Simulation summary

[rev-vdW-DF2//r2SCAN+rVV10] mono-H-terminated diamond(100)-(2×1) with one H per dimer atom, etch step (*C)2(*CH)CH + HCl(g) → (*C)2(*CH)CCl + H2(g) (HCl replacing H), periodic slab with a lateral area of 1.01 nm² (remark: r2SCAN+rVV10 missed its lab check on barriers): forward barrier from the adsorbed state = 3.03 eV, transition-state energy relative to the separated reactants = 2.90 eV, E(TS) − E(adsorbed products) = 2.45 eV, overall energy barrier (largest increase from any state to a subsequent one, including desorption) = 3.03 eV
[RPBE] diffusion of the pair of substitutional B and a vacancy on Si sites along the (112)[1-10] symmetric tilt grain boundary in C11b WSi2 (remark: not checked against measurements): E_seg relative to the same defect in bulk WSi2 (negative = bound) = -2.93 eV
[DFT (r2SCAN)] GeTe (R3m, No. 160), polar rhombohedral phase, uniaxial tensile stress along [2-1-10], lateral stresses relaxed (remark: past the first instability in r2SCAN): bond distance r_Ge–Te (bond with the largest elongation, ε_tensile = 5%) = 3.299 Å, bond distance r_Ge–Te (bond with the largest elongation, ε_tensile = 7.5%) = 3.323 Å, bond distance r_Ge–Te (bond with the largest elongation, ε_tensile = 10%) = 3.354 Å, bond distance r_Ge–Te (bond with the largest elongation, ε_tensile = 12.5%) = 3.393 Å, bond distance r_Ge–Te (bond with the largest elongation, ε_tensile = 15%) = 3.449 Å, bond distance r_Ge–Te (bond with the largest elongation, ε_tensile = 17.5%) = 3.513 Å
[DD-PBE0 on HSE06 geometries] HfZrO4 (Pc), La on Zr's site next to Ti on Hf's site, polar orthorhombic phase, Hf and Zr in alternate (001) planes, charge -2, spin 1/2, about C1 symmetry, nucleus: Ti with 7 O at 1.92 to 2.48 Å, part of the defect and with the most spin (remark: transition-metal guests' couplings missed their lab check; much of the isotropic part may be the PAW potential's error; the orbital term is left out, and may be large): ⁴⁷Ti isotropic hyperfine coupling constant = 45.3 MHz
[ωB97X-D3(BJ)] gaseous Ta(CH3)3(NH2)2: molecular dipole moment = 0.85 D
[r2SCAN with semicore states] amorphous oxide of Ga and Zn in the atomic ratio 1:2, O atom (bonded to 2 Ga and 1 Zn at 1.83 to 1.92 Å), melt-quench model no. 3, without defects (remark: such values missed their lab check; a learned potential made the glass): NQCC C_Q for ¹⁷O = 4.25 MHz
[rev-vdW-DF2] OH-terminated amorphous InGaZnO4 (6.9 OH nm⁻²), band of the Ga-O stretch of O bonded to Ga and Si (mixed with the Si-O stretch of O bonded to Ga and Si; 2 modes per cell) at the reacting site after the step O-H* + O-SiH3* → (O)2SiH2* + H2 (earlier: SiH3(NiPr2) binds at O-H and loses NiPr2 as HNiPr2), lateral cell size 1.2 nm² (remark: such values missed their lab check in r2SCAN+rVV10; one small patch, and a learned potential made the glass; the product may have lower forms): intensity-weighted band centre (harmonic) = 527 cm-1
[r2SCAN+rVV10 on rescaled rev-vdW-DF2 geometries] Cl in a subsurface interstitial site below the Si-terminated (021) surface of C49-TiSi2, axes a < c < b, 1.2 Cl atoms/nm², most stable site 2.37 to 4.73 Å deep (remark: the same calculation in rev-vdW-DF2 missed its lab check on pure metals; the real surface would probably be partly covered by its own adatoms; metastable, as a structure with a displaced host atom lies over 1 eV lower): absorption energy E_abs of Cl referenced to HCl(g) − 1/2 H2(g) (negative when exothermic) = 6.75 eV, E_rel with respect to Cl_ads = 8.22 eV
[rev-vdW-DF2 on r2SCAN+rVV10 geometries] amorphous HfSiO4, reaction Si-O + HBr → Si-Br + H-O of one molecule with one Si-O bond, mean over 3 typical bonds (remark: the same calculation in r2SCAN+rVV10 missed its lab check on reaction energies; a learned potential made the glass; the search is unsure in glasses with a metal; many such bonds gave no path; at some sites the attacked bond doesn't fully break): energy of reaction from the separated gas molecule and glass, negative when energetically favored = 1.05 eV
[RPBE//r2SCAN+rVV10] surface formed by adsorbing HBr on bare GaN(10-10) at an areal density of 4.1 nm⁻², lateral cell area of 0.99 nm²: surface-modification-induced change in vacuum level relative to the electrostatic potential at the slab center = 1.19 eV
[HSE06 on r2SCAN geometries] amorphous In-Ga oxide (In:Ga = 1:5), Ga atom (bonded to 4 O; 2.60 Å from the defect) at interstitial H (charge +1; as a hydroxyl; nearest metals Ga at 2.5 Å, Ga at 2.6 Å, In at 2.8 Å, Ga at 2.8 Å and In at 2.9 Å) (remark: such values missed their lab check; a learned potential made the glass): gallium-71 quadrupolar coupling C_Q = -29.6 MHz
[ωB97M-V/SMD//B3LYP-D4 with no outer waters and a literature proton hydration energy] the aqueous half-reaction [TiOF(H2O)4]⁺ + e⁻ ⇌ [TiF(OH)2(H2O)3] (remark: this method missed its lab check; the method's mean absolute error on like measurements is 0.49 V): standard potential E° vs. SHE = -0.21 V
[DFT (PBEsol)] polar Pca2₁ Hf0.5Zr0.5O2 containing Ba on 6.25% of cation sites together with compensating O-site vacancies on 3.12% of O sites, biaxially strained (+2%) (001) film, single Hf15Zr15Ba2O62 SQS, coherent polarization reversal, O-crossing path through Pbcm (cation planes traversed) (remark: not checked against measurements): activation barrier for ferroelectric switching = 131.9 meV per formula unit, E_reversed − E_initial (dopants fixed in place) = 0.7 meV per formula unit, spontaneous polarisation along c, taken as half the switched charge = 64.5 μC cm⁻²
[RPBE on r2SCAN geometries] HfN (Fm-3m, No. 225), Sn_i defect (remark: not checked against measurements; it pushes an atom of N off its site): dissolution energy of Sn, referenced to bulk Sn = 12.47 eV
[r2SCAN-D4//ωB97X-D3(BJ)] gas-phase dissociative electron attachment e⁻ + Nb(tBu)Cl4 → Nb(tBu)Cl3⁻ (rearranged) + Cl (remark: not checked against measurements): thermodynamic threshold (T = 0 K) = 1.23 eV
[PBEsol on r2SCAN+rVV10 geometries] Pca2_1 Hf0.5Zr0.5O2(001) ferroelectric capacitor with RuAl(110) top and bottom electrodes in short circuit, 8 cation planes thick, ordered alloy, CsCl-type RuAl strained to fit the film, abrupt single-domain model, polarization counted from cubic fluorite, with 1/2 O removed and 1/2 N added for each outermost cation at its top interface, polarized away from the top interface (remark: not checked against measurements; includes any change in the interface's reconstruction): energy change from the stoichiometric interface (relative to O2 and N2 at 0 K, uncorrected) = 2.30 eV per O replaced